Calculated properties

La(OH)2Cl [Pnma, orthorhombic] | DFT-r2SCAN | effective mass of holes in the c direction 1.8 m_0 | mh* (∥ b) 2.1 m_0 | hole mass along the a-axis 2.3 m_0
Ba8In8O19 [Cm] | DFT-r2SCAN | mh* (∥ b) 6.2 m_0 | hole effective mass along a direction 22° from [10−1] 6.6 m_0 | hole effective mass along a direction 21° from [101] 29 m_0